compound & system & theory & remark & Cu vacancy formation energy [eV] & SIA formation energy of Cu [eV] \\
\hline
Cu self-diffusion along the Σ5 (310)[001] symmetric tilt grain boundary in fcc Cu & - & DFT-PBEsol & the same calculation in r2SCAN missed its lab check & 0.73 & 0.30 \\
Cu self-diffusion along the coincidence interface of Cu(111) with N-terminated wurtzite AlN(000-1) & matched at 13:9 surface cells, rotated by 13.9°, AlN strained by -2.2% and -2.2% & RPBE & the same calculation in r2SCAN missed its lab check; an idealized interface & 0.12 & 0.17 \\
Cu self-diffusion along the coincidence interface of Cu(111) with two sheets of 2H-MoS2 & 19:12 coincidence cell, rotation angle 6.6°, MoS2 strained by -0.2% and -0.2% & rev-vdW-DF2 & the same calculation in r2SCAN missed its lab check; an idealized interface & 0.42 & 1.30 \\